DFT results

Within TASK, ZrBaN₂ (P4/nmm) (-1.5% strain applied along the [001] axis) (remark: doubtful) is found to have an electron effective mass m* of 0.33 m_e.